DFT results

We ran PBE0-D3(BJ)//ωB97X-D3(BJ) on the reactant complex of the gas-phase ligand exchange TaH3Cl2 + BH3 → TaH4Cl + BH2Cl (singlet) (remark: not checked against measurements) and found that its 298 K enthalpy referenced to the isolated reactants is -215.0 kJ/mol.
We ran r2SCAN-D4//ωB97X-D3(BJ) on the product complex of the gas-phase protolysis Ru(CH3)Cp(CO)2 + N2H4 → Ru(NH2NH)(CH3)(CO)2 + CpH (multiplicity = 1) (remark: not checked against measurements) and found that its 298 K enthalpy referenced to the isolated reactants is 44.7 kJ/mol.
When the YCl₂···SiCl₄ product complex formed by gas-phase abstraction from YCl₃ by SiCl₃ (in the doublet electronic state) is calculated with ωB97M-V//ωB97X-D3(BJ) (remark: not checked against measurements), the 298 K enthalpy referenced to the isolated reactants is -71.2 kJ/mol.
When the reactant complex of the gas-phase ligand exchange SiH2Cl2 + Si(CH3)3(N(CH3)2) → SiHCl2N(CH3)2 + SiH(CH3)3 (multiplicity = 1) is calculated with PBE0-D3(BJ)//ωB97X-D3(BJ) (remark: not checked against measurements), the 298 K enthalpy referenced to the isolated reactants is -21.7 kJ/mol.
We ran PW6B95-D3(BJ)//ωB97X-D3(BJ) on an intermediate of the gas-phase ligand exchange Pt(CH3)3Cp + AlCl3 → Pt(CH3)3Cl + AlCpCl2 (singlet spin state, old bonds retained alongside the new) (remark: not checked against measurements) and found that its 298 K enthalpy referenced to the isolated reactants is -93.5 kJ/mol.
We ran PBE0-D3(BJ)//ωB97X-D3(BJ) on the reactant complex of the gas-phase reaction MoO2Br2 + Si(OH)3(Si(OH)3) → MoO2(Si(OH)3)Br + SiBr(OH)3 (singlet; second reactant: a molecular model of an oxygen vacancy, which is an Si-Si bond; surface modeled: silica) (remark: not checked against measurements) and found that its 298 K enthalpy referenced to the isolated reactants is -66.0 kJ/mol.